DFT results

Ta$_{\mathrm{Si}}$ in ruthenium monosilicide (RuSi) (space group Pm$\bar{3}$m, cubic) was studied in r2SCAN, where its Bader charge on Ta equals 1.48 e, its Ta site moment, m(Ta) equals 0 μB, its relaxation volume equals 7.9 Å3, its d$_{min}$(Ta-Ru) equals 2.58 angstrom and its d$_{min}$(Ta-Si) equals 2.93 angstrom.